Simulation summary

* Ca6Se3TeS2 in No. 12: DFT-LDA (remark: doubtful: it includes the strain energy of another functional's geometry) formation energy referenced to the R-3m phases of Ca2SeTe and Ca2SeS 19.56 meV atom⁻¹